First-principles data

[HSE06] HfZrCN (P-6m2), 2 + 2 superlattice: theoretical band gap = 0.00 eV
[r2SCAN] TiTaBi (P4/nmm): theoretical band gap = 0.00 eV
[HSE06] TaWRu4In2 (R-3m), 1 + 1 superlattice: theoretical band gap = 0.00 eV
[HSE06] Cu2AlInBr8 (C2), superlattice with a 2 + 2 repeat: theoretical band gap = 3.11 eV